DFT results

At the optB88-vdW//rev-vdW-DF2 level, the reaction Ru(C6H6)(chd)* → Ru(cyclo[CH2CHCHCHCHCH])(C6H6)* + H* on Ru(0001) precovered with 1.3 chd per nm² (1.59 nm² cell, chd: 1,3-cyclohexadiene) (remark: the same calculation in rev-vdW-DF2 missed its lab check on clean surfaces' barriers; the search may have missed a lower arrangement of the layer; any barrier to entering the layer is left out) shows an energy of the transition state relative to the gas-phase reactant of -0.38 eV. According to r²SCAN on rescaled PBEsol geometries, a substrate-free layer, 0.8 nm thick, parallel to the (110) plane of cubic CoAl (cobalt aluminide) (Pm-3m) (4 layers of atoms, upper face decorated with ordered fluorine adatoms (8.9 nm⁻²), J ∥ [1-10], T = 300 K) (remark: not checked against measurements) has a ballistic conductance per width of 5.15 G₀/nm, a ballistic conductance per cross-sectional area of 0.500 ×10¹⁵ S/m², a ratio to the bulk's ballistic conductance per area of 1.32, a ratio to the bulk's conductivity (at the same constant relaxation time) of 0.581 and a ratio to the clean film's ballistic conductance (along the same crystal direction) of 0.844. According to LDA, Mg-doped wurtzite AlN with 6.25% cation substitution and compensating N vacancies on 2.08% of N sites (σ = 0, single SQS configuration, Al45Mg3N47) (remark: the same calculation in r2SCAN+rVV10 missed its lab check) has an optical permittivity perpendicular to c of 4.56 and an optical permittivity along c of 4.84. According to PBEsol (partly with r²SCAN force constants) + T-matrix and Boltzmann transport, a substitutional C impurity at the Ga site (C_Ga) in ZB gallium arsenide (1 × 10²⁰ cm⁻³ neutral defects, each with 1 unpaired spin) (remark: the same calculation in r2SCAN missed its lab check; leaves out scattering by the defect's spin or reorientation; the change in the bonds probably reaches beyond the atoms calculated; from a small supercell, whose images affect the defect strongly) has a lattice thermal conductivity at 200 K of 37.7 W/(m K), a lattice thermal conductivity at 400 K of 19.9 W/(m K) and a lattice thermal conductivity at 600 K of 13.3 W/(m K). According to PBE0-D3(BJ)//ωB97X-D3(BJ), gaseous Zr(O)H⁻ (singlet, anion of: hydridooxozirconium) has an electronic energy of the triplet relative to the singlet of 0.18 eV. According to HSE06-D3(BJ)//r²SCAN+rVV10, the reaction O-H* + Ru(tmm)(CO)3 → O-Ru(CO)3(tmm·H)* (Ru(tmm)(CO)3 = tricarbonyl(trimethylenemethane)ruthenium) at a full inhibitor layer of pivalic acid (bound by tBuCOOH + OH* → C5H9O2* + H2O; 2.8 per nm²) on amorphous SiO2 with 4.1 OH per nm² (1.45 nm² cell) (remark: not checked against measurements; one patch of a glass that a learned potential made; the slab has a lower form) has a transition-state energy (relative to the separated reactants) of 1.86 eV, an activation barrier (from the adsorbed state) of 2.50 eV, a shift of the transition-state energy by the inhibitor (inhibited less uninhibited surface, each at its best site) of 1.74 eV and a reaction energy (from the separated reactants to the adsorbed products) of 0.60 eV. According to r2SCAN, an H atom (neighbours Zn at 1.72 Å (which has 3 O), In at 2.20 Å (5 O), In at 2.21 Å (5 O); nearest O at 2.37 and 2.64 Å) at interstitial H (charge -1; as H on metal; nearest metals Zn at 1.7 Å, In at 2.2 Å, In at 2.2 Å, Ga at 2.9 Å and In at 3.3 Å) in amorphous InGaZnO4 of low density (4.75 g/cm³) (remark: such values missed their lab check, which had only other elements; a learned potential made the glass; usually not the lowest form at this charge; includes a lasting rearrangement of the glass) has a quadrupole coupling C_Q of ²H of 0.045 MHz and a field-gradient asymmetry η of 0.41. At the r²SCAN+rVV10 level, the band of the antisymmetric N-H stretch of hydrogen-bonded NH2 bonded to N (mixed with the N-H stretch of NH bonded to Mo and N; one mode per cell) at the reacting site after the step N-MoF5* + N2H4 → N-MoF4(NHNH2)* + HF (earlier: MoF6 binds at N-H and loses F as HF; one surface proton had also moved) on β-Si3N4(0001) covered with NH2 (6.0 nm⁻²) and NH (6.0 nm⁻²) (cell area 1.5 nm²) (remark: the product may have lower forms) shows a mean length of the stretching bonds of 1.017 Å, a Cartesian force constant between the bond's two atoms (along the bond) of 39.6 eV/Å², a share of the named motion in the band of 59 % and a hydrogen-bond length from H to F of 1.93 Å. According to rev-vdW-DF2//r²SCAN+rVV10, an inhibitor layer of butylsilane (bound by SiH3(nBu) → SiC4H11* + ½ H2) on bare Cu(111) (1.48 nm² cell) (remark: r2SCAN+rVV10 missed its lab check on layers' densities and losses) has a reaction energy per added molecule (from 0 to 0.7 per nm²) of -0.78 eV, a reaction energy per added molecule (from 0.7 to 1.3 per nm²) of -0.80 eV, a reaction energy per added molecule (from 1.3 to 2 per nm²) of -1.00 eV, a reaction energy per added molecule (from 2 to 2.7 per nm²) of -0.81 eV, a reaction energy per added molecule (from 2.7 to 3.4 per nm²) of -0.72 eV and a reaction energy per added molecule (from 3.4 to 4 per nm²) of -0.96 eV. At the r²SCAN+rVV10 level, WF6 on the clean Ta-terminated (0001) surface of θ-TaN (molecular adsorbate, areal density 1.12 nm⁻²) (remark: this method missed its lab check; the surface is metastable, as it has a lower form; at best metastable, as a reacted form is lower in r2SCAN+rVV10) shows an adsorption energy (negative if bound) of -3.00 eV. According to optB88-vdW//r²SCAN+rVV10, the reaction Mo(CO)6 → Mo(CO)5* + CO* at a full inhibitor layer of HCOOH (bound by HCOOH → CHO2* + ½ H2; 7.2 per nm²), less one molecule per cell, on bare (110) face of molybdenum (1.54 nm² supercell) (remark: not checked against measurements; the inhibitors move aside, over an unknown barrier; the top may be a constrained point on the way into the layer) has a transition-state energy (relative to the separated reactants) of 1.07 eV and a shift of the transition-state energy by the inhibitor (inhibited less uninhibited surface, each at its best site) of 5.39 eV. At the TASK level, interstitial O near the interface of SiO2 on Si3N4 (2.4 Å into the amorphous Si3N4 from interface 1, bonded to 2 Si at charge 0, bonded to 2 Si at charge -2) (remark: one site in one model; the same calculation in HSE06 missed its lab check) shows an effective correlation energy U (charge -1) of -0.60 eV.